First-principles data

PBE predicts that the (100) Ta₆C₅Si surface in #12 (14.6 Å thick film) has a calculated bandgap of 0.00 eV.